{"compound": "Cu(111) (clean surface)", "system": "reaction Hf(OtBu)4 → C16H35HfO4* + H* (by C-H scission; Hf(OtBu)4 = tetrakis(tert-butoxo)hafnium) at a full inhibitor layer of butylphosphonic acid (bound by BuPO3H2 → PC4H10O3* + ½ H2; 5.4 per nm²), less one molecule per cell,, 1.48 nm² cell, gas at 10 Pa", "method": "transition-state theory on r2SCAN+rVV10", "remark": "not checked against measurements; a surface atom is drawn up, over an unknown barrier; from a constrained structure, not a true saddle; the final products' energy is unknown; the inhibitors move aside, over an unknown barrier; the reference layer relaxed to a lower form; with estimated vibrations", "log10 of the net rate per site in s⁻¹, ignoring competing reactions (150 °C)": -35.4, "log10 of the net rate per site in s⁻¹, ignoring competing reactions (250 °C)": -29.7, "log10 of the net rate per site in s⁻¹, ignoring competing reactions (350 °C)": -25.8}
{"compound": "tetragonal (P42/nmc) HfO2 with Y on 6.25% of the cation sites and Ta on 6.25% of the cation sites", "system": "stress-free, one quasi-random Hf28Y2Ta2O64 cell", "method": "HSE06 on r2SCAN+rVV10 geometries", "remark": "the same calculation in r2SCAN+rVV10 missed its lab check; the tetragonal cell is distorted, and is tetragonal only on average", "energy relative to the polar Pca21 phase [meV per formula unit]": 51.3}
{"compound": "amorphous ternary oxide containing gallium and zinc in a mole ratio of 5 to 1", "system": "O atom (bonded to 3 Ga; 2.51 Å from the defect) at an O vacancy (charge 0; the missing O was bonded to 2 Ga and 1 Zn; nearest metals Ga at 1.6 Å, Ga at 1.8 Å, Zn at 2.5 Å, Ga at 3.0 Å and Ga at 3.3 Å)", "method": "DFT (r2SCAN)", "remark": "such values missed their lab check; a learned potential made the glass", "quadrupole coupling C_Q of ¹⁷O [MHz]": 4.19, "field-gradient asymmetry η": 0.69}
{"compound": "Al(CH3CH(CH2)CH3)3 adsorbed on Al-terminated θ-CuAl2(001) precovered with 1.6 CH3CH(CH2)CH3 per nm²", "system": "1.83 nm² cell", "method": "r2SCAN+rVV10//rev-vdW-DF2", "remark": "the same calculation in rev-vdW-DF2 missed its lab check on clean surfaces; the layer rearranges into a lower form than its reference; an adsorbed state may be short-lived; it may split as it lands", "adsorption energy (negative if bound) [eV]": -1.64}